{"compound": "Pb3Sn2S2Se3", "space_group": "R3m", "system": "-1.5% biaxial strain in the (11-20) plane", "method": "DFT-PBEsol", "remark": "without LO-TO splitting", "maximum zone-center phonon frequency (no LO-TO splitting) [cm-1]": 225}
{"compound": "NaSbW2O8", "space_group": "I-4", "method": "hybrid DFT (HSE06)", "cell volume per atom [A^3/atom]": 12.9}